- ScVP2O8 (C2/m), neutral O vacancy (site 2 of 3), 36-atom cell: PBEsol total magnetic moment per cell 6 μB, largest local magnetic moment (spin contribution) 1.567 μB